Computed values

compound; case; theory; remark; result
dried amorphous SiO2, with strained, exposed Si and 1.4 free OH per nm²; "C atom (in C4H10O3P; bonded to 2 H and 2 C; C-C 1.52 to 1.53 Å) of reacted BuPO3H2 (split into C4H10O3P (on Si) and H (on O)), coverage 0.69 per nm²"; PBEsol ΔSCF on r²SCAN+rVV10 geometries; "its lab check passed, but had no case like this; one small patch, and a learned potential made the glass; the surface is metastable, as it has a lower form; other products may be lower"; core-level C 1s binding energy (from the vacuum level of the adsorbate-free surface, calibrated to one measured line) 290.88 eV
bare monoclinic ZrO2(-111); "C atom (bonded to H, 2 C and Ru; one of 7 alike) of intact adsorbed Ru(EtCp)2, coverage 0.75 per nm²"; HSE06 ΔSCF on r²SCAN+rVV10 geometries; its lab check passed, but had no case like this; core-level C 1s binding energy (from the vacuum level of the adsorbate-free surface, calibrated to one measured line) 290.08 eV
Ru(0001)-(2×2) with 0.25 ML of O in hcp sites; "C atom (in C2H6N; bonded to 3 H and N; C-N 1.46 Å) of the adsorbed product of the step Hf(NMe2)4 → Hf(NMe2)3* + NMe2*, coverage 0.99 × 10¹⁴ cm⁻²"; PBEsol ΔSCF on r²SCAN+rVV10 geometries; "its lab check passed, but had no case like this; the product may have lower forms"; core-level C 1s binding energy (from the Fermi level, calibrated to one measured line) 285.27 eV
clean α-Al2O3(0001) surface; "C atom (in C2H6N; bonded to 3 H and N; one of 2 alike) of reacted SiMe2(NMe2)2 (split into C4H12NSi (on Al and O) and C2H6N (on Al)), coverage 0.73 × 10¹⁴ cm⁻²"; PBEsol ΔSCF on r²SCAN+rVV10 geometries; "its lab check passed, but had no case like this; other products may be lower"; core-level C 1s binding energy (from the vacuum level of the adsorbate-free surface, calibrated to one measured line) 289.88 eV
bare TiN(100) surface; "C atom (in C3H7Cl2Si; bonded to 2 H and 2 C) of reacted Si(nPr)Cl3 (split into C3H7Cl2Si (on Ti) and Cl (on Ti)), coverage 0.86 × 10¹⁴ cm⁻²"; r²SCAN ΔSCF on r²SCAN+rVV10 geometries; "its lab check passed, but had no case like this; other products may be lower; the hole is probably overscreened in this small cell; a charge-transfer final state, so the main line may lie higher"; core-level C 1s binding energy (from the Fermi level, calibrated to one measured line) 285.74 eV
Mo(110) slab with a p(2×1) array of O adatoms in threefold-coordinated hollows (½ monolayer); C atom (bonded to 3 H and C) of intact adsorbed MeCHO, coverage 0.89 × 10¹⁴ cm⁻²; r²SCAN ΔSCF on r²SCAN+rVV10 geometries; -; core-level C 1s binding energy (from the Fermi level, calibrated to one measured line) 284.18 eV
InGaZnO4 (amorphous, bare surface); "C atom (in C2H5; bonded to 2 H and C, and to In of the surface) of reacted InEt3 (split into C4H10In (on O) and C2H5 (on In)), coverage 0.86 × 10¹⁴ cm⁻²"; r²SCAN ΔSCF on r²SCAN+rVV10 geometries; "its lab check passed, but had no case like this; one small patch, and a learned potential made the glass; other products may be lower"; core-level C 1s binding energy (from the vacuum level of the adsorbate-free surface, calibrated to one measured line) 289.87 eV
β-Si3N4(0001) slab terminated by 6.0 NH2 and 6.0 NH per square nanometer of surface; "C atom (in C4H8O; bonded to 2 H and 2 C; one of 2 alike) of reacted butanal (turned into C4H10NO (with NH2 from the slab, on Si)), coverage 0.67 × 10¹⁴ cm⁻²"; r²SCAN ΔSCF on r²SCAN+rVV10 geometries; "its lab check passed, but had no case like this; other products may be lower"; core-level C 1s binding energy (from the vacuum level of the adsorbate-free surface, calibrated to one measured line) 289.30 eV